- lanthanum aluminum germanide (LaAlGe) (No. 109), neutral v(Ge) defect, 30-atom cell, μ_i = μ_i(pure element): GGA-PBE ΔE_f 2.05 eV